Formula; Space group; Method; Result
CsAgCu2Te2; C2/m, #12; r2SCAN+rVV10; formation energy -0.43 eV/atom
FeMoO4Cl; P4/nmm, #129; DFT (PBE); formation energy -1.59 eV/atom
Na3YCu2Se4; Pmma; HSE06 hybrid DFT; formation energy -1.16 eV/atom
RhTaO4; Cmmm, #65; r2SCAN meta-GGA; "density 8.63 g/cm³; cohesive energy 6.27 eV/atom"